DFT results

DFT (PBEsol) predicts that MgPb3Te2SSe (space group No. 1) has a density ρ of 7.490 g cm⁻³, a mean NN distance of 2.908 angstrom, an average distance d_avg from S to the 6 nearest atoms of 2.932 angstrom and an average distance d_avg from Te to the 6 nearest atoms of 3.129 angstrom. r2SCAN meta-GGA gives Ag6NiRh2Au3 (space group No. 65) a density ρ of 12.79 g cm⁻³, a mean NN distance of 2.782 angstrom, a length of lattice vector a of 3.943 angstrom, a b lattice parameter of 11.89 angstrom, a lattice parameter c of 8.320 angstrom and an average distance d_avg from Ni to the 12 nearest atoms of 2.791 angstrom. r2SCAN meta-GGA gives Ca2Mg3ZnIn (space group P-1) a density ρ of 3.075 g cm⁻³, a mean NN distance of 2.984 angstrom, a length of lattice vector a of 5.981 angstrom, a b lattice parameter of 7.779 angstrom, a lattice parameter c of 8.889 angstrom and an average distance d_avg from Zn to the 10 nearest atoms of 3.090 angstrom. r2SCAN meta-GGA gives Y4Pt4GaSn5 (space group P1) a density ρ of 9.782 g cm⁻³, a mean NN distance of 2.782 angstrom, a length of lattice vector a of 5.727 angstrom, a b lattice parameter of 7.504 angstrom, a lattice parameter c of 8.344 angstrom and an average distance d_avg from Ga to the 6 nearest atoms of 2.826 angstrom.